formula  symmetry  functional  result
BaAuF6  C2/m  r²SCAN+rVV10  formation enthalpy -2.3 eV/atom
RbBaNbO4  P4/nmm  DFT (r2SCAN)  theoretical bandgap energy 1.9 eV